DFT results

Q: What does DFT (PBEsol) give for Au2 B1 O4 Sc1 in I-4?
A: The near-Fermi-level density of states (DOS, window half-width ≈ 0.2 eV) is 0.245 states/eV per atom.

Q: What does DFT (PBEsol) give for Co4 Fe1 Rh1 in Amm2?
A: The near-Fermi-level density of states (DOS, window half-width ≈ 0.2 eV) is 1.304 states/eV per atom, the spin polarisation in the vicinity of the Fermi level is -16.91 %, the isotropic shear modulus μ (Hill approximation) is 94.47 GPa, the E_Hill is 246.7 GPa, the maximum local spin moment is 2.578 Bohr magnetons and the Poisson's ratio νH in the Hill approximation is 0.305.

Q: What does DFT (PBEsol) give for Ga2 La1 Ti2 in I4/mmm?
A: The near-Fermi-level density of states (DOS, window half-width ≈ 0.2 eV) is 1.149 states/eV per atom, the spin polarisation in the vicinity of the Fermi level is 7.52 %, the maximum local spin moment is 0.569 Bohr magnetons, the isotropically averaged Drude plasma energy is 3.678 eV, the intraband plasma energy for polarisation parallel to the basal plane is 3.229 eV and the bare c-axis plasma frequency ωp,c is 4.441 eV.

Q: What does revTPSS give for Ag3 Mg2 Ni1 in R-3m (on the lattice of Mg2NiCu3)?
A: The near-Fermi-level density of states (DOS, window half-width ≈ 0.2 eV) is 0.358 states/eV per atom.